Calculations on Ta3W3N4 (space group P4mm) with vdW-DF yield a mean density of states in a window of roughly ±0.2 eV centred on E_F of 0.275 states/eV per atom.
With SevenNet-l3i5 (machine-learned potential), we obtain for cubic TlPbBr₃ (space group Pm3̄m) a lowest optical-branch frequency at the BZ center (negative for an imaginary mode) of -39.87 cm^-1.
When unstrained AgCl (rock salt (B1), Fm-3m) is measured, the static permittivity is 12.3 (at 1 MHz). With r²SCAN+D4, we obtain for rock-salt AgCl (space group Fm3̄m) (+3% uniaxial strain along [001]) a low-frequency dielectric constant of 12.
With GGA-PBEsol, we obtain for Sr2TiSnO6 (space group Pmm2) (at 7.5 GPa) a distance from tin to the furthest atom in its first coordination sphere of 2.024 Å and a volume change of -4.242 %.
Calculations on monoclinic CoPtPd₂Si₄ (space group Pm) (+3% uniaxial strain along [010], other dimensions held) with GGA-PBEsol yield an avg. NN distance r_NN of 2.369 Å, a minimum distance from Si to its nearest neighbors of 2.324 Å and a distance from silicon to the furthest atom in its first coordination sphere of 2.687 Å.
Calculations on rhombohedral TiW (space group R3̄m) with PET-OMat-S (machine-learned potential) yield a mean atomic volume of 17 Å3/atom.
With GGA-PBEsol, we obtain for orthorhombic TiVGe₂ (space group Pmm2) (remark: doubtful: it includes the strain energy of another functional's geometry) a formation energy from the elements of -0.4 eV atom⁻¹.
With GFN1-xTB (tight binding), we obtain for monoclinic SnSi₅Ge₆ (space group Pm) (+1.6% uniaxial strain along [100]) a mean atomic volume of 24 Å3/atom.
Calculations on cubic Li₂InPb (space group Fm3̄m) with r²SCAN (remark: doubtful) yield a Fermi velocity averaged over the Fermi surface of 12.40 10⁵ m/s.
With GGA-PBEsol, we obtain for orthorhombic Pt₄Ga₇Al (space group Amm2) a mean atomic volume of 17 Å3/atom.
As measured, unstrained SiO2 (α-quartz, P3121) has a = 4.91, c = 5.371 Å (polycrystal, natural mineral in ore, XRD Rietveld refinement) and a density of 2.648 g/cm³. With GGA-PBEsol, we obtain for α-quartz SiO2 (space group P3221) (+0.75% biaxial strain in the (11-20) plane) a cell parameter a of 4.969 Å, a lattice constant c of 5.475 Å, a ρ of 2.568 g/cc, an avg. NN distance r_NN of 1.617 Å, a minimum distance from Si to its nearest neighbors of 1.617 Å and a distance from silicon to the furthest atom in its first coordination sphere of 1.621 Å.
With RPBE, we obtain for orthorhombic YCoC₂ (space group Amm2) a mean density of states in a window of roughly ±0.2 eV centred on E_F of 0.398 states/eV per atom and a Fermi velocity averaged over the Fermi surface of 2.304 10⁵ m/s.